{"formula": "gaseous GeH3(OiPr)⁻", "case": "doublet, anion of: isopropoxygermane", "xc": "ωB97X-D3(BJ)", "remark": "the ion is at best metastable", "maximum bond angle θ(H-Ge-O) [deg]": 164}